At the rev-vdW-DF2 level, the band of the torsion of OH bonded to Si (the lower in wavenumber of 2 such; one mode per cell) at the reacting site after the step O-H* + SiMe3(OEt) → O-SiMe2(OEt)* + CH4 on amorphous SiO2 slab bearing 4.1 OH per square nanometer of surface (1.5 nm² cell) (remark: such values missed their lab check in r2SCAN+rVV10; one small patch, and a learned potential made the glass; the product may have lower forms) shows a harmonic vibrational wavenumber ν̃ of 747 1/cm.